Simulation summary

inverse perovskite LiSrH3 (space group Pm-3m)
functional: DFT (PBEsol)
net magnetization: 0.00 μ_B/atom

intermetallic ThRu (space group Pm3̄m)
functional: DFT (LDA)
computed bandgap energy: 0.00 eV

TaSi (space group Cmcm)
functional: DFT (r2SCAN)
volume: 15.1 Å^3/atom

Ba₂InO₃Br (space group P4/nmm)
functional: r²SCAN+rVV10
maximum n⁷p²/(ρv) for Brillouin scattering: 56.6 10⁻⁹ m² s/kg
orientation-averaged dn/dp: 6.33 10⁻³ per GPa
maximum stress-optic constant C: 7.3 per TPa
maximum acousto-optic figure of merit M2 for longitudinal waves: 12.49 10⁻¹⁵ s³/kg